Within r²SCAN+rVV10 with HSE06 band edges, the hexagonal ScAl3C3(0001)/tetragonal CuInSe2(101) interface is found to have a band offset VBM(ScAl3C3) − VBM(CuInSe2) of 1.29 eV and a band offset CBM(ScAl3C3) − CBM(CuInSe2) of 1.27 eV. tetragonal Pd4Se(100)/hexagonal Hf(0001) was studied in r²SCAN+rVV10, where its ideal work of separation (W_sep) equals 5.11 J/m², its shortest interatomic distance across the interface equals 2.57 Å and its contact potential difference Φ(Pd4Se) − Φ(Hf) equals 0.176 eV.